Calculated properties

Zn8Pd in I4/mmm, tetragonal, neutral Zn vacancy defect (VZn) (next to 2 Pd and 10 Zn), Zn-rich environment, 27 atoms per supercell by GAM (remark: doubtful: it includes the strain energy of another functional's geometry) → energy of formation 0.9 eV
Ni7B3 in P63mc, hexagonal, neutral C at an interstitial site (C_i), Ni-rich environment, 40 atoms per supercell by DFT-PBEsol → energy of formation 2.2 eV
NiPdCo2 in I-4m2, tetragonal, neutral Pd vacancy defect (VPd), pure-element reservoirs, 32-atom supercell by DFT-r2SCAN → energy of formation 1.8 eV
Co2NiAl3 in P4/mmm, neutral N interstitial, 24-atom cell, from the pure elements by SCAN (remark: doubtful: it includes the strain energy of another functional's geometry) → energy of formation 1.6 eV
AlGa5P3Sb3 in Pmm2, orthorhombic, neutral P-on-Ga antisite defect (PGa) (site 1 of 5), pure-element reservoirs, 24-atom supercell by r²SCAN+D3(BJ) (remark: doubtful: it includes the strain energy of another functional's geometry) → energy of formation 2.2 eV
MnSnSb2O8 in Cmmm, neutral O vacancy (next to 1 Mn, 1 Sb and 1 Sn), 24-atom cell, from the pure elements by OFR2 (remark: not the ground state; doubtful: it includes the strain energy of another functional's geometry) → energy of formation 3.2 eV
Al8LaMg3 in P3, trigonal, neutral Al vacancy defect (VAl) (site 1 of 4), pure-element reservoirs, 36-atom supercell by DFT-PBEsol → energy of formation 0.7 eV
Ti6Rb2O13 in C2/m, monoclinic, neutral O vacancy defect (VO) (site 3 of 7), pure-element reservoirs, 42-atom supercell by DFT-PBEsol → energy of formation 5.7 eV
ZnCd6MgSe8 in P-42m, tetragonal, neutral Cd vacancy defect (VCd) (site 2 of 3), pure-element reservoirs, 32-atom supercell by DFT-r2SCAN → energy of formation 3.9 eV
Ag8P in I4/mmm, tetragonal, neutral native P interstitial (P_i), Ag-rich environment, 27 atoms per supercell by DFT-PBEsol (remark: doubtful: the cell, or its vacuum, may be too small for this result) → energy of formation 0.1 eV
NiPtBa2 in R3m, rhombohedral, neutral H at an interstitial site (H_i), pure-element reservoirs, 28-atom supercell by DFT-PBEsol → energy of formation -0.4 eV
GaZn2AgO4 in I-42m, tetragonal, neutral Ga-on-Ag antisite defect (GaAg), pure-element reservoirs, 32-atom supercell by SevenNet-0+D3(BJ) (machine-learned potential) → energy of formation -0.9 eV
Ga12Mg in Im-3, cubic, neutral H at an interstitial site (H_i), Mg-rich environment, 26 atoms per supercell by WC (remark: doubtful: it includes the strain energy of another functional's geometry) → energy of formation 0.7 eV
Al2In3N5 in Imm2, orthorhombic, neutral native In interstitial (In_i), pure-element reservoirs, 30-atom supercell by DFT-r2SCAN → energy of formation 7.8 eV
MoZrTi2C4 in R3m, rhombohedral, neutral C vacancy defect (VC) (next to 3 Mo and 3 Ti), pure-element reservoirs, 32-atom supercell by DFT-HSE06 (remark: doubtful: it includes the strain energy of another functional's geometry) → energy of formation -0.3 eV
Hg6MgTe7 in Cm, monoclinic, neutral native Te interstitial (Te_i), pure-element reservoirs, 42-atom supercell by DFT-HSE06 (remark: doubtful: it includes the strain energy of another functional's geometry) → energy of formation 1.3 eV
MoSTe in P3m1, trigonal, neutral H at an interstitial site (H_i), pure-element reservoirs, 36-atom supercell by BEEF-vdW (remark: doubtful: it includes the strain energy of another functional's geometry) → energy of formation 1.2 eV
GaAl3Sb4 in Cc, neutral Al vacancy (site 3 of 3), 32-atom cell, from the pure elements by DFT-PBEsol → energy of formation 2.4 eV
BeH2 in I-42d, tetragonal, neutral H vacancy defect (VH), Be-rich environment, 48 atoms per supercell by DFT-r2SCAN → energy of formation 1.6 eV
GaIn4Te3Se2 in C2/m, monoclinic, neutral Ga-on-In antisite defect (GaIn) (site 1 of 2), pure-element reservoirs, 30-atom supercell by DFT (LDA) (remark: doubtful: it includes the strain energy of another functional's geometry) → energy of formation 0.3 eV
Bi2SrLi4 in R-3m, rhombohedral, neutral Li vacancy defect (VLi) (6-fold site), pure-element reservoirs, 49-atom supercell by TM (remark: doubtful: it includes the strain energy of another functional's geometry) → energy of formation 1.3 eV
Ca2Au2AsSb in P3m1, neutral Au-on-As antisite, 24-atom cell, from the pure elements by DFT-HSE06 (remark: doubtful: it includes the strain energy of another functional's geometry) → energy of formation 1.0 eV
ScYN2 in C2, monoclinic, neutral N vacancy defect (VN) (site 1 of 3), pure-element reservoirs, 36-atom supercell by r²SCAN+D3(BJ)-ATM → energy of formation 3.9 eV
GaMn4Ge3 in R3, rhombohedral, neutral Ge-on-Ga antisite defect (GeGa), pure-element reservoirs, 32-atom supercell by MACE-MPA-0 (machine-learned potential) → energy of formation -0.1 eV
AlZn3Y4 in Pmmm, orthorhombic, neutral Al vacancy defect (VAl), pure-element reservoirs, 32-atom supercell by DFT (LDA) (remark: doubtful: it includes the strain energy of another functional's geometry) → energy of formation 1.8 eV
Ta2Mo13 in P-1, neutral Mo vacancy (site 4 of 7), 30-atom cell, Mo-rich by PET-OMat-S (machine-learned potential) → energy of formation 3.3 eV
CaPt2GeSi in P4/nmm, neutral Pt-on-Si antisite, 30-atom cell, from the pure elements by DFT-HSE06 (remark: doubtful: it includes the strain energy of another functional's geometry) → energy of formation 1.4 eV
AlGa5InSb7 in Cm, monoclinic, neutral Sb vacancy defect (VSb) (site 6 of 7), pure-element reservoirs, 28-atom supercell by DFT-HSE06 (remark: doubtful: it includes the strain energy of another functional's geometry) → energy of formation 3.4 eV
Ca3Li4Si2N6 in C2/m, monoclinic, neutral Ca vacancy defect (VCa) (12-fold site), pure-element reservoirs, 30-atom supercell by MACE-MPA-0 (machine-learned potential) → energy of formation 3.6 eV
Ca3Pd2Ag in P4/mmm, neutral Ag vacancy, 24-atom cell, from the pure elements by r²SCAN+SOC (remark: doubtful: it includes the strain energy of another functional's geometry) → energy of formation 0.6 eV
Na6CdGe2 in C2/m, neutral Na-on-Cd antisite, 36-atom cell, from the pure elements by DFT-HSE06 (remark: doubtful: it includes the strain energy of another functional's geometry) → energy of formation 0.9 eV
Cu12Ca in C2/m, monoclinic, neutral Cu vacancy defect (VCu) (site 3 of 3), Ca-rich environment, 26 atoms per supercell by DFT-PBEsol → energy of formation 1.1 eV